{"formula": "gas-phase dissociative ionization e⁻ + tBuCHO → CH3C(CH2)(CH3)CHO + H⁺ + 2 e⁻", "case": "parent molecule: 2,2-dimethylpropanal", "xc": "r2SCAN-D4//ωB97X-D3(BJ)", "0 K thermochemical threshold energy [eV]": 17.66}
{"formula": "neutral loss of PF3 on electron ionization of gaseous Ni(PF3)2 (products: Ni(PF3)⁺ + PF3 + 2 e⁻)", "xc": "PBE0-D3(BJ)//ωB97X-D3(BJ)", "remark": "not checked against measurements", "0 K thermochemical threshold energy [eV]": 8.75}
{"formula": "electron-attachment-induced cleavage of vapor-phase CHCl into neutral CCl and the atomic hydrogen anion", "xc": "PBE0-D3(BJ)//ωB97X-D3(BJ)", "remark": "not checked against measurements; a ground state's spin is unsure", "0 K thermochemical threshold energy [eV]": 2.63}
{"formula": "gas-phase dissociative ionization e⁻ + Ti(OEt)2 → Ti(OEt) + OEt⁺ (rearranged) + 2 e⁻", "xc": "r2SCAN-D4//ωB97X-D3(BJ)", "remark": "not checked against measurements; a ground state's spin is unsure", "0 K thermochemical threshold energy [eV]": 11.24}
{"formula": "NbH3⁺ + H + 2e⁻ channel in electron ionization of gaseous NbH4", "xc": "B2GP-PLYP-D3(BJ)//ωB97X-D3(BJ)", "remark": "not checked against measurements", "0 K thermochemical threshold energy [eV]": 10.70}
{"formula": "neutral loss of CO on electron ionization of gaseous RuI2(CO)3 (products: RuI2(CO)2⁺ + CO + 2 e⁻)", "xc": "ωB97M-V//ωB97X-D3(BJ)", "remark": "not checked against measurements", "0 K thermochemical threshold energy [eV]": 9.80}
{"formula": "gas-phase dissociative electron attachment e⁻ + SiMe → Si⁻ + CH3", "xc": "CCSD(T)//ωB97X-D3(BJ)", "remark": "not checked against measurements", "0 K thermochemical threshold energy [eV]": 1.52}
{"formula": "gas-phase dissociative ionization e⁻ + TiF4(NMe3) → TiF3(NMe3) + F⁺ + 2 e⁻", "xc": "ωB97M-V//ωB97X-D3(BJ)", "remark": "not checked against measurements", "0 K thermochemical threshold energy [eV]": 22.68}
{"formula": "electron-attachment-induced cleavage of vapor-phase YH2(NH2) into neutral YH(NH2) and the atomic hydrogen anion", "xc": "CCSD(T)//ωB97X-D3(BJ)", "remark": "not checked against measurements", "0 K thermochemical threshold energy [eV]": 2.36}
{"formula": "the gas-phase dissociative electron attachment e⁻ + RhF(CO)2 → Rh(CO)2 + F⁻", "xc": "r2SCAN-D4//ωB97X-D3(BJ)", "remark": "not checked against measurements", "0 K thermochemical threshold energy [eV]": 1.29}
{"formula": "electron-attachment-induced cleavage of vapor-phase TeI4 into neutral TeI3 and the atomic iodine anion", "xc": "B2GP-PLYP-D3(BJ)//ωB97X-D3(BJ)", "remark": "not checked against measurements", "0 K thermochemical threshold energy [eV]": -1.77}
{"formula": "neutral loss of CO on electron ionization of gaseous IrH(CO) (products: IrH⁺ + CO + 2 e⁻)", "xc": "CCSD(T)//ωB97X-D3(BJ)", "remark": "not checked against measurements; a large triples correction; includes a large, rough spin-orbit shift", "0 K thermochemical threshold energy [eV]": 11.19}
{"formula": "gas-phase dissociative ionization e⁻ + C6H5Cl → C6H4Cl (SMILES Clc1[c]cccc1) + H⁺ + 2 e⁻", "case": "parent molecule: chlorobenzene", "xc": "ωB97M-V//ωB97X-D3(BJ)", "0 K thermochemical threshold energy [eV]": 18.36}
{"formula": "Cl⁻ + TaCl2(NH2)⁺ ion-pair channel of gas-phase TaCl3(NH2) under electron impact", "xc": "r2SCAN-D4//ωB97X-D3(BJ)", "remark": "not checked against measurements", "0 K thermochemical threshold energy [eV]": 7.77}
{"formula": "F⁻ + PdF3⁺ ion-pair channel of gas-phase PdF4 under electron impact", "xc": "ωB97M-V//ωB97X-D3(BJ)", "remark": "not checked against measurements; a ground state's spin is unsure", "0 K thermochemical threshold energy [eV]": 10.63}
{"formula": "the gas-phase dissociative ionization e⁻ + SiFBr3 → SiBr3⁺ + F + 2 e⁻", "xc": "r2SCAN-D4//ωB97X-D3(BJ)", "remark": "not checked against measurements", "0 K thermochemical threshold energy [eV]": 13.93}